Computed values

Calculations on the (010) surface of Zr2TiN (space group Immm) (4.1 Å film) with r2SCAN+SOC yield a work function Φ of 3.16 eV.
With DFT-LDA, we obtain for ordered Ta₀.₅Nb₀.₅As₀.₅P₀.₅ (space group Cm) a calculated E_gap of 0.00 eV.